Simulation summary

According to r²SCAN+rVV10, Si(OEt)4 adsorbed on Si(110), with one H on each top Si atom (coverage 0.80 per nm², intact) has a q_ads (Bader, net) of -0.03 e and a vacuum level shift upon adsorption of -0.19 eV.

At the r²SCAN+rVV10 level, In on B's site beside an adatom of H in free-standing monolayer h-BN (remark: depends on the cell's size; not checked against measurements) shows a formation energy when neutral (from solid In, H2 gas and α-B) of 5.34 eV.

According to PBEsol on HSE06 geometries, interstitial O in 4H-SiC in P63mc (4H polytype, charge +1, spin 1/2, about Cs symmetry, nucleus: C with 1 O at 1.39 Å and 2 Si at 1.81 Å, with the most spin) has an isotropic ¹³C hyperfine coupling constant of 52.7 MHz, an axial component b of the carbon-13 hyperfine tensor (A∥ = a + 2b) of 62.0 MHz and a spin-up minus spin-down electron count in the atom's Voronoi cell of 0.624 electrons.

At the ωB97X-D3(BJ) level, gaseous HfCl2(OtBu) (name: (tert-butoxo)dichlorohafnium) shows a zero-point vibrational energy of 3.490 eV.

According to rev-vdW-DF2, Zr5Al3 in I4/mcm (remark: not checked against measurements) has a Gibbs formation energy at 200 °C, harmonic phonons of -0.362 eV/atom, a Gibbs formation energy at 300 °C, harmonic phonons of -0.359 eV/atom and a Gibbs formation energy at 400 °C, harmonic phonons of -0.356 eV/atom.

According to a collision-limit estimate on ωB97M-V//PBE0-D3(BJ), the gas-phase reaction Y(OtBu)3 → Y(OtBu)2 + OtBu (remark: not checked against measurements) has an upper limit of log10 k∞ (k∞ in s⁻¹) at 200 °C of -33.3, an upper limit of log10 k∞ (k∞ in s⁻¹) at 300 °C of -24.2 and an upper limit of log10 k∞ (k∞ in s⁻¹) at 400 °C of -17.7.

According to transition-state theory on r²SCAN-D4//PBE0-D3(BJ), the gas-phase reaction MoHF4 → MoF3 + HF (remark: not checked against measurements; the products need a change of spin) has a decadic logarithm of k∞ in s⁻¹ at a temperature of 200 °C of -4.3, a decadic logarithm of k∞ in s⁻¹ at a temperature of 300 °C of -1.1 and a decadic logarithm of k∞ in s⁻¹ at a temperature of 400 °C of 1.1.

At the ωB97M-V//ωB97X-D3(BJ) level, gaseous VMe4 (name: tetramethylvanadium) (remark: not checked against measurements) shows a vertical ionization potential of 7.43 eV, an adiabatic ionization energy of 7.19 eV, a vertical electron affinity (VEA) of 1.20 eV, an adiabatic electron affinity (EA_a) of 1.68 eV and a first VDE of the corresponding monoanion of 2.03 eV.